DFT results

Crystal; Space group; Case; Method; Remark; Energy of formation [eV]
tetragonal Zn₄CsAs₃; P4/mmm; neutral vacancy on the As sublattice (V_As) (8-fold site), vs. pure elements, 32 atoms/cell; MS0; doubtful: it includes the strain energy of another functional's geometry; 1.4
PdCuSn4; Fmmm; neutral Pd vacancy, 24-atom cell, from the pure elements; BEEF-vdW; doubtful: it includes the strain energy of another functional's geometry; 0.9
MoCo3Si5; I-4m2; neutral Si-on-Co antisite (next to 8 Si), 36-atom cell, from the pure elements; SevenNet-l3i5 (machine-learned potential); -; 1.7
cubic PdCa₃Ba; Pm3̄m; neutral Ca-on-Ba antisite defect (Ca_Ba), vs. pure elements, 35 atoms/cell; HSE; doubtful: it includes the strain energy of another functional's geometry; 0.0
tetragonal Nb₂La₂O₅S₂; I4/mmm; neutral interstitial B atom (Bᵢ), vs. pure elements, 33 atoms/cell; PET-MAD-S 1.6 (machine-learned potential); -; 2.0
triclinic HgCd₄S₂Se₃; P1; neutral Se-on-S antisite defect (Se_S) (next to 4 Cd), vs. pure elements, 30 atoms/cell; r2SCAN+D4+SOC; doubtful: it includes the strain energy of another functional's geometry; 0.2
monoclinic SnCdAg₂S₄; Pm; neutral vacancy on the Ag sublattice (V_Ag) (site 1 of 2), vs. pure elements, 32 atoms/cell; GGA-PBEsol; -; 0.8
triclinic Ga₃In₄PAs₆; P1; neutral vacancy on the In sublattice (V_In) (site 1 of 4), vs. pure elements, 28 atoms/cell; WC; doubtful: it includes the strain energy of another functional's geometry; 3.5
Sb2SSeTe; P1; neutral Te vacancy (site 1 of 3), 30-atom cell, from the pure elements; rev-vdW-DF2; doubtful: it includes the strain energy of another functional's geometry; 1.4
tetragonal CdBa₂Se₂F₂; P4̄m2; neutral native Ba interstitial (Baᵢ), vs. pure elements, 28 atoms/cell; r2SCAN+D3(BJ); -; 0.2
rhombohedral CuCo₃Nb₂; R3̄m; neutral Cu-on-Nb antisite defect (Cu_Nb), vs. pure elements, 24 atoms/cell; r²SCAN; doubtful: the cells may be in different spin or electronic states, so their differences needn't come from the stated change; -1.7
trigonal Ti₂C; P3̄m1; neutral vacancy on the C sublattice (V_C), 27-atom host supercell, Ti-rich regime; GGA-PBEsol; -; 0.6
tetragonal Al₃NP₂; P4̄m2; neutral P-on-Al antisite defect (P_Al) (site 2 of 3), vs. pure elements, 48 atoms/cell; r2SCAN+D4; doubtful: it includes the strain energy of another functional's geometry; 3.0
trigonal VHf₃C₂As₂; P3m1; neutral interstitial H atom (Hᵢ), vs. pure elements, 32 atoms/cell; r²SCAN; -; 0.5
tetragonal InCa₄Sb; P4/mmm; neutral vacancy on the Ca sublattice (V_Ca), vs. pure elements, 24 atoms/cell; r²SCAN; -; 1.8
trigonal Zn₂MgS₂Se; P3m1; neutral vacancy on the Zn sublattice (V_Zn) (site 2 of 4), vs. pure elements, 48 atoms/cell; r²SCAN; -; 4.5
Hf3RhCoCuAl3; P-6; neutral Cu-on-Hf antisite, 27-atom cell, from the pure elements; MS0; doubtful: it includes the strain energy of another functional's geometry; 2.1
tetragonal GaPd₁₄Mn; P4/mmm; neutral Mn-on-Pd antisite defect (Mn_Pd) (site 3 of 5), vs. pure elements, 32 atoms/cell; MACE-MPA-0 (machine-learned potential); -; -0.9
tetragonal PtTa; P4/nmm; neutral Ta-on-Pt antisite defect (Ta_Pt), 32-atom host supercell, Pt-rich regime; SevenNet-0 (machine-learned potential); -; 1.8
monoclinic SnGe₃Te₄; Pm; neutral vacancy on the Ge sublattice (V_Ge) (site 3 of 3), vs. pure elements, 32 atoms/cell; rVV10; -; 0.8
tetragonal Al₅RhLa; P4/mmm; neutral vacancy on the La sublattice (V_La), vs. pure elements, 28 atoms/cell; HSE; doubtful: it includes the strain energy of another functional's geometry; 3.6
tetragonal PbZr₃O₈; I4̄2m; neutral vacancy on the Zr sublattice (V_Zr) (4-fold site), vs. pure elements, 24 atoms/cell; r²SCAN; -; 16.8
orthorhombic Ga₄CoBa; Pmma; neutral vacancy on the Ga sublattice (V_Ga) (7-fold site), vs. pure elements, 24 atoms/cell; GGA-PBEsol; -; 1.5
tetragonal BiMg₈; I4/mmm; neutral vacancy on the Bi sublattice (V_Bi), 72-atom host supercell, Mg-rich regime; GGA-PBEsol; -; 1.2
monoclinic Zn₃MgS₂Te₂; Pm; neutral vacancy on the Zn sublattice (V_Zn) (site 2 of 3), vs. pure elements, 32 atoms/cell; rMS-RPBEl; doubtful: it includes the strain energy of another functional's geometry; 2.3
cubic Cu₂Ag; Fd3̄m; neutral vacancy on the Cu sublattice (V_Cu), 24-atom host supercell, Ag-rich regime; DFT-LDA; doubtful: it includes the strain energy of another functional's geometry; 1.3
cubic GaCoRuSi; F4̄3m; neutral Ga-on-Co antisite defect (Ga_Co), vs. pure elements, 32 atoms/cell; GGA-PBEsol; -; 3.0
monoclinic KPO₂H₂; C2/c; neutral vacancy on the H sublattice (V_H), vs. pure elements, 24 atoms/cell; r2SCAN+D3(BJ)-ATM; -; 1.5
Ba3Ca3As2P4; P-62m; neutral O interstitial, 36-atom cell, from the pure elements; r²SCAN; -; -3.4
TlSnCl3; R-3; neutral Sn vacancy, 30-atom cell, from the pure elements; HSE; doubtful: it includes the strain energy of another functional's geometry; 0.7
NiAs-type AlP; -; neutral Al-on-P antisite defect (Al_P), 72-atom host supercell, P-rich regime; WC; doubtful: it includes the strain energy of another functional's geometry; 3.0
KHgC2N2I; Cmcm; neutral I vacancy, 28-atom cell, from the pure elements; r2SCAN+rVV10; -; 3.3